* transition state 3 in the aqueous-phase Al–As scission of the AlAs model cluster Al(OH)2(H2O)-AsH2 by HF, 3 further explicit waters, etchant at 1 mol/L, a path on which the metal first binds the new group; at this point: Al-As breaks: B3LYP-D4/C-PCM r(Al–As_leaving) 2.803 Å, imaginary frequency magnitude 58 cm-1